Crystal  Space group  System  Theory  Remark  Formation energy [eV per atom]
VW₃Se₅Te₃  P3m1  -  optB88-vdW  doubtful: it includes the strain energy of another functional's geometry  -0.2
Rb3SF  Pm-3m  -  r2SCAN meta-GGA  -  -1.8
CsLaPbF₆  P31c  ordered P3 structure with 100% unlike-atom pairs  HSE06 hybrid DFT  -  -3.3
Y₅ScIn₂O₂  Amm2  -  r2SCAN meta-GGA  doubtful: it includes the strain energy of another functional's geometry  -1.6
Rh₄NiAgAl₆  C2/m  -  r2SCAN meta-GGA  -  -0.8
HfNi2Sb  Fm-3m  -  DFT-LDA  -  -0.5
Ga₂AlP₃  Cm  ordered Cm structure with 50% unlike-atom pairs  DFT (PBEsol)  -  -0.5
LiScZr₂O₆  R3  -  DFT (PBEsol)  -  -3.3
Zr₅NiZn₄  P4/mmm  -  DFT (PBEsol)  -  -0.3
Sr₃Ge₂O₇  I4/mmm  -  r2SCAN meta-GGA  -  -2.6
HfFeAl₅  P4/mmm  -  rMS-RPBEl  -  -0.3
Sc₂InSe  P6₃/mmc  -  r2SCAN+rVV10  -  -1.2
Cd₃Be₂S₅  Imm2  -  DFT (PBEsol)  -  -0.8
CoGa₂  P4/mmm  -  SCAN  doubtful: it includes the strain energy of another functional's geometry  -0.3
TaPt₂S₂Se₄  P3m1  -  rev-vdW-DF2  -  -0.5
AgCu₂Ru₅  Cm  -  DFT (PBEsol)  -  0.3